Computed values

Crystal & Symmetry & Functional & Result \\
\hline
Pt11Ga5 & P2/m & DFT (r2SCAN) & ⟨V$_{Bader}$⟩(Pt) 17.0 Å³; ⟨V$_{Bader}$⟩(Ga) 10.3 Å³ \\
ZrSnSb & No. 70 & DFT (r2SCAN) & ⟨V$_{Bader}$⟩(Zr) 16.2 Å³; ⟨V$_{Bader}$⟩(Sn) 28.1 Å³; ⟨V$_{Bader}$⟩(Sb) 30.0 Å³ \\
Ca$_2$YAgTe$_4$ & No. 10 & r2SCAN+rVV10 & ⟨V$_{Bader}$⟩(Ag) 21.4 Å³; ⟨V$_{Bader}$⟩(Ca) 14.7 Å³; ⟨V$_{Bader}$⟩(Y) 16.5 Å³; ⟨V$_{Bader}$⟩(Te) 43.9 Å³ \\
Er3CuSiS7 & P63 & DFT (r2SCAN) & ⟨V$_{Bader}$⟩(Er) 14.8 Å³; ⟨V$_{Bader}$⟩(Cu) 12.5 Å³; ⟨V$_{Bader}$⟩(Si) 5.3 Å³; ⟨V$_{Bader}$⟩(S) 24.7 Å³ \\